First-principles data

Sn2GeS2Se4, As substituting for Se (site 1 of 4) in a sheet, 12.5% As
functional: HSE06 hybrid DFT
calculated gap between filled and empty levels: 0.000 eV

Sn2Ge5Si5 [P3m1], neutral Ge vacancy (site 5 of 5), 36-atom cell
functional: DFT (PBE)
remark: doubtful: the moment doesn't fit the electron count, so bands are partly filled on this k-mesh
calculated gap between filled and empty levels: 0.000 eV

MoWS2Te2 [#187], Cl at the S position, 1 in 8
functional: HSE06 hybrid DFT
calculated gap between filled and empty levels: 0.140 eV
net spin moment of the cell: 1 μB
largest spin moment on one atom: 0.572 μB

Zn5CdS3Se3 [#156], Ga at the Zn position (site 5 of 5), 20% Ga
functional: DFT (PBEsol)
calculated gap between filled and empty levels: 0.000 eV

bismuth antimonide (BiSb) [#11], Pb at the Bi position, 12.5% Pb
functional: DFT (PBE)
calculated gap between filled and empty levels: 0.000 eV

ZrHf2Se6 [#164], neutral Se vacancy (site 1 of 3), 36-atom cell
functional: PBEsol0
remark: doubtful: the moment doesn't fit the electron count, so bands are partly filled on this k-mesh
calculated gap between filled and empty levels: 0.000 eV
net spin moment of the cell: 1.5 μB
largest spin moment on one atom: 0.234 μB

ordered Sn0.3Ge0.4Si0.3 [#160], neutral Ge-on-Sn antisite (next to 1 Ge and 3 Si), 30-atom cell
functional: r2SCAN meta-GGA
calculated gap between filled and empty levels: 0.000 eV

KRbAu2 [Fm-3m], Ba substituting for Rb, 12.5% Ba
functional: DFT (PBE)
calculated gap between filled and empty levels: 0.000 eV

SnGeSb2Te5 [#8], As at the Te position (site 2 of 5), 1 in 20
functional: DFT (PBEsol)
calculated gap between filled and empty levels: 0.000 eV

Pb2SnSe3 [P-3m1], Au substituting for Sn, 1 in 4
functional: r2SCAN meta-GGA
calculated gap between filled and empty levels: 0.000 eV

InGaO3 [R3c], Zn substituting for Ga, 12.5% Zn
functional: PBE0+D3(BJ)
calculated gap between filled and empty levels: 0.000 eV
net spin moment of the cell: 1 μB
largest spin moment on one atom: 0.118 μB

Li4NI [R-3m], neutral Li vacancy (6-fold site), 24-atom cell
functional: HSE03
calculated gap between filled and empty levels: 0.000 eV
largest spin moment on one atom: 0.397 μB

SnZnSc2O6 [#146], N at the O position (site 2 of 2), 8.33% N
functional: HSE03
calculated gap between filled and empty levels: 2.093 eV
net spin moment of the cell: 1 μB
largest spin moment on one atom: 0.555 μB

KBiF6 [Ia-3], Cs substituting for K, 1 in 4
functional: PBE0@PBE
calculated gap between filled and empty levels: 5.800 eV

AgNaSe [#129], neutral Na vacancy, 24-atom cell
functional: DFT (PBEsol)
calculated gap between filled and empty levels: 0.000 eV
calculated widest gap near the Fermi level: 0.221 eV

ordered GaTe0.5Se0.5 [#187], neutral Te-on-Se antisite, 32-atom cell
functional: vdW-DF2
calculated gap between filled and empty levels: 0.131 eV